Calculated properties

compound & case & method & remark & result \\
\hline
HCO on CO-precovered Mo(110) (7.1 CO/nm²) & simulation cell of 1.12 nm² in the surface plane & RPBE//rev-vdW-DF2 & the same calculation in rev-vdW-DF2 missed its lab check on clean surfaces; the layer rearranges into a higher form than its reference, and a lower one may exist & reaction energy to form it from the gases CH4, H2O and H2 1.76 eV; adsorption energy difference from the bare surface (positive if weaker) 0.80 eV \\
interstitial hydrogen close to the interface of o-HfO2(100) with amorphous SiO2 & 3.5 Å into the orthorhombic HfO2 from interface 1, bonded to 1 O at charge +1, bonded to 3 Hf at charge -1, Fermi level at the VBM of orthorhombic HfO2, against H2 molecules & HSE06 & one site in one model; not checked against measurements & ΔH_f (q = +1) -2.66 eV; ΔH_f (q = -1) 5.28 eV \\